Computed values

r2SCAN predicts that the MgBa2O3 (10-1) surface (#15) has a surface energy of 0.70 J/m2. r2SCAN predicts that the (2-1-12) surface of BaPbTeO6 (P312) has a surface energy of 0.80 J/m2. r2SCAN+U predicts that the Co3BiLi2O8 (01-12) surface (#166) (without spin polarization) (remark: may be polar) has a surface energy of 1.40 J/m2. r2SCAN+rVV10 predicts that the Cu2S3 (100) surface (#43) (a different cut) (remark: may be polar) has a surface energy of 0.46 J/m2. r2SCAN predicts that the L10 iron palladium (110) surface (#123) has a surface energy of 1.95 J/m2. r2SCAN+D4 predicts that the AsTeS2 (010) surface (#1) has a surface energy of 0.12 J/m2. r2SCAN predicts that the (001) surface of ThRu2Al10 (Cmcm) has a surface energy of 1.42 J/m2. r2SCAN predicts that the (01-11) surface of Ba4Ta2O9 (P321) has a surface energy of 0.88 J/m2.